Relaxed structures from a DFT study of the gas-phase oxidative addition Ir(hfac)(CO) + N2H4 → Ir(hfac)(NH2)2(CO); hfac: hexafluoroacetylacetonate

They can include metastable forms and fragments. Learned potentials proposed many of the starting structures.

A free molecule (6 C, 6 F, 5 H, 1 Ir, 2 N and 3 O atoms, singlet), relaxed in ωB97X-D3(BJ):
23
pbc="F F F"
Ir 1.523 0.716 -0.413
C 3.224 0.142 -0.796
O 4.284 -0.228 -1.008
N 1.483 -0.008 1.46
H 1.721 -0.998 1.465
H 2.222 0.447 1.99
N 1.909 2.525 -0.846
H 1.229 3.217 -0.553
H 2.824 2.937 -0.955
O 0.718 -1.21 -0.671
C -0.474 -1.497 -0.392
C -1.509 -0.664 0.052
H -2.476 -1.113 0.26
C -1.378 0.72 0.196
O -0.373 1.45 -0.006
C -2.62 1.542 0.614
F -2.336 2.294 1.685
F -3.674 0.769 0.917
F -2.981 2.358 -0.39
C -0.771 -3 -0.602
F -0.542 -3.339 -1.879
F -2.039 -3.324 -0.309
F 0.035 -3.737 0.179

The reactants' complex (6 C, 6 F, 5 H, 1 Ir, 2 N and 3 O atoms, singlet), relaxed in ωB97X-D3(BJ):
23
pbc="F F F"
Ir -0.736 1.137 -0.806
C -1.777 1.737 -2.169
O -2.442 2.153 -3.014
O 0.433 0.572 0.793
C 0.956 -0.577 0.927
C 0.875 -1.667 0.068
H 1.39 -2.584 0.342
C 0.152 -1.64 -1.142
O -0.509 -0.698 -1.64
C 0.128 -2.908 -2.024
F -1.135 -3.318 -2.211
F 0.814 -3.925 -1.476
F 0.667 -2.647 -3.223
C 1.771 -0.701 2.228
F 2.803 0.16 2.21
F 2.264 -1.932 2.421
F 0.999 -0.394 3.286
N -1.412 2.845 1.571
H -0.861 2.135 2.052
H -2.323 2.412 1.441
N -0.836 2.912 0.236
H -1.33 3.66 -0.24
H 0.109 3.269 0.369
